Simulation summary

[HSE06 hybrid DFT] germanium dangling bond backed by three germanium atoms near the interface between nitrided GeO2 and (001) germanium, depth in Ge = 0.9 Å, relative to interface 1 (remark: one site in one model; shallow levels aren't counted): energetically favored charge state with E_F at the VBM of germanium = 0.00 e, thermodynamically stable charge state for E_F at the Ge CBM = -1 e
[HSE06 hybrid DFT] a Ge dangling bond (backed by two Ge and one O) near the interface of SiO2 on Ge(001), 0.6 Å into the Ge from interface 1 (remark: one site in one model; shallow levels aren't counted): energetically favored charge state with E_F at the VBM of germanium = 1 e, thermodynamically stable charge state for E_F at the Ge CBM = -1 e
[HSE06 hybrid DFT] N incorporated in place of trivalent Ge (bonded to three Ge) near the interface of the Al2O3/Ge(001) stack, 0.5 Å from the bottom Al2O3/Ge(001) interface (interface 2), on the Ge side (remark: one site in one model; shallow levels aren't counted): energetically favored charge state with E_F at the VBM of germanium = 0.00 e, thermodynamically stable charge state for E_F at the Ge CBM = -2 e